Simulation summary

crystal & symmetry & case & method & remark & result \\
\hline
ScHfNO2 & I212121 & -1% biaxial strain in the (001) plane & DFT (LDA) & - & direction-averaged hole mass mh (harmonic mean) 0.934 m_0 \\
Cu2HfS2Se & C2/m & - & DFT (r2SCAN) & - & direction-averaged hole mass mh (harmonic mean) 0.498 m_0 \\
Be2Zn2STe3 & Pmm2 & at 2 GPa & DFT-PBEsol & - & direction-averaged hole mass mh (harmonic mean) 0.283 m_0; median energy of optical excitations 5.060 eV \\
MgCdC2N4 & R-3m & on the lattice of MgZnC2N4 & DFT-PBEsol & - & direction-averaged hole mass mh (harmonic mean) 1.032 m_0; stiffness matrix element C11 183.1 GPa; stiffness matrix element C12 104.5 GPa; stiffness matrix element C13 150.1 GPa; stiffness matrix element C33 442.4 GPa \\
Pb3ZnSe3Te & Pmm2 & - & mTASK & - & direction-averaged hole mass mh (harmonic mean) 0.593 m_0 \\
Ba2OPo & P4/nmm & - & DFT (r2SCAN) & - & direction-averaged hole mass mh (harmonic mean) 0.637 m_0; G_VRH 17.01 GPa; Hill-averaged Young's modulus 44.17 GPa; stiffness matrix element C11 61.71 GPa; stiffness matrix element C12 43.76 GPa \\
C14H8S6 & P21/c & - & r²SCAN+D4 & - & direction-averaged hole mass mh (harmonic mean) 2.177 m_0 \\
SnHgSe2 & I-42d & - & DFT-PBEsol & doubtful: the gap is so narrow that the bands may be inverted & direction-averaged hole mass mh (harmonic mean) 0.801 m_0 \\
C10H6Tl2F4N4 & C2/m & at 4 GPa & HSE06+D3(BJ) & doubtful & direction-averaged hole mass mh (harmonic mean) 2.022 m_0 \\
Mg3La2LuN3O3 & C2/m & - & r²SCAN+D3(BJ) & doubtful & direction-averaged hole mass mh (harmonic mean) 0.931 m_0 \\
Pb2Hg2ZnTe5 & I-4m2 & - & DFT (r2SCAN) & - & direction-averaged hole mass mh (harmonic mean) 0.463 m_0 \\
InSiGe2C3N & Pm & on the lattice of GaSiGe2C3N & DFT-PBEsol & - & direction-averaged hole mass mh (harmonic mean) 0.585 m_0 \\